HSE06 predicts that Hf-site Zn near the a-HfO₂/a-In₃GaZn₂O₈ interface (5.8 Å from interface 2 in a-HfO₂, coordinated by 6 O) (remark: one site in one model; a metastable level; this method missed its lab check) has a thermodynamic transition level ε(0/-1) relative to the valence band maximum of amorphous In₃GaZn₂O₈ of 1.42 eV, an E_CBM(a-In₃GaZn₂O₈) − ε(0/-1) of 0.84 eV, a thermodynamic transition level ε(0/-1) relative to the valence band maximum of amorphous HfO₂ of 1.33 eV, an E_CBM(a-HfO₂) − ε(0/-1) of 4.23 eV, a thermodynamic transition level ε(-1/-2) relative to the valence band maximum of amorphous In₃GaZn₂O₈ of 1.17 eV and an E_CBM(a-In₃GaZn₂O₈) − ε(-1/-2) of 1.09 eV.